Simulation summary

1. V_O near the interface of orthorhombic Hf0.5Zr0.5O2 with its (100) face on amorphous Al2O3, site 2.1 Å inside orthorhombic Hf0.5Zr0.5O2, counted from interface 2, coordinated to 1 Hf and 2 Zr: HISS (remark: one site in one model; the same calculation in HSE06 missed its lab check) defect charge transition energy (+2/+1) above the valence band edge of orthorhombic Hf0.5Zr0.5O2 4.20 eV, defect charge transition energy (+1/0) above the valence band edge of orthorhombic Hf0.5Zr0.5O2 4.59 eV, defect charge transition energy (0/-2) above the valence band edge of orthorhombic Hf0.5Zr0.5O2 5.86 eV
2. V_O near the interface of orthorhombic Hf0.5Zr0.5O2 with its (100) face on amorphous SiO2, depth into orthorhombic Hf0.5Zr0.5O2 from interface 1: 3.0 Å: HISS (remark: one site in one model; a nearby site is lower; a lower state of another sort isn't counted; the same calculation in HSE06 missed its lab check) defect charge transition energy (+2/+1) above the valence band edge of orthorhombic Hf0.5Zr0.5O2 4.75 eV